| compound | symmetry | method | HSE06 density-of-states hole mass mdh [m_0] |
|---|---|---|---|
| silver tin tungsten sulfide (Ag₆SnWS₈) | F4̄3m | HSE06 with spin-orbit coupling where it matters, at 300 K | 4.65 |
| Zn₂TiON₂ | Cmc2₁ | HSE06 with spin-orbit coupling where it matters, at 300 K | 2.43 |
| Zn5Te4S | P3m1 | HSE06 with spin-orbit coupling where it matters, at 300 K | 0.41 |
| PbZrO₃ (lead zirconate) | Amm2 | HSE06 with spin-orbit coupling where it matters, at 300 K | 0.67 |